Simulation summary

At the r²SCAN+rVV10 level, an Ar (100)/CaO (100) stack shows a separation work of 0.132 J/m², a closest atomic contact across the interface of 3.29 angstrom and an interface dipole of -0.354 eV.
According to r²SCAN+rVV10, Ag(001) on LaScO3(100) (orthorhombic perovskite structure) (remark: this method failed a lab check: a work of adhesion's change between two substrates) has an ideal work of separation (W_sep) of 0.990 J/m², a W_adh (upper limit 2 × metal surface energy) of 0.988 J/m² and a contact angle (CA) of 104 °.
At the r²SCAN+rVV10 level, a Pd (111)/CaGa4O7 (100) stack (remark: this method failed a lab check: work of separation) shows a separation work of 1.80 J/m².
According to r²SCAN+rVV10, R-3c FeBO3(10-14) on P21/c La2SiO5(10-1) has a separation work of 1.27 J/m², a closest atomic contact across the interface of 1.89 angstrom and an interface dipole of 1.44 eV.